First-principles data

r2SCAN+SOC run on TiIn [Pmma], (110) surface, 10.2 Å film finished: electronic DOS in a window of about ±0.2 eV centered on the Fermi energy = 0.919 states/eV per atom
HSE06 hybrid DFT run on MgZrTiO5 [Cmc21], Sc substituting for Ti, 1 in 6 finished: computed max. energy gap near E_F = 2.655 eV, computed E_LUMO − E_HOMO = 2.386 eV, total magnetization of the cell = 1 Bohr magnetons, maximum site-projected spin moment = 0.694 Bohr magnetons